DFT results

When SmCuCd [P-62m] is calculated with r²SCAN, the shear modulus of elasticity is 27.5 GPa, the Young's modulus E is 73.5 GPa, the Poisson ratio (ν) is 0.34, the density is 8.41 g/cm³, the B is 74.3 GPa and the universal anisotropy index A^U is 0.79.